Calculated properties

Within HSE06 hybrid DFT, F on N's site with added H near the interface of SiO2 on the polar faces of GaN (3.2 Å into the GaN from interface 1, the Ga face, (0001), of GaN against SiO2) (remark: one site in one model; an unsure charge correction; its depth differs with its charge; this method missed its lab check) is found to have a transition level above valence band of GaN (+3/+1) of 1.57 eV.